Computed values

crystal & symmetry & functional & remark & energy of mixing from Sr2SiGeO6 and Sr2SnSiO6 in the P21 structure [meV/atom] \\
\hline
Sr4SnSi2GeO12 & P1 & PBEsol+D3(BJ) & doubtful: it includes the strain energy of another functional's geometry & 2.755 \\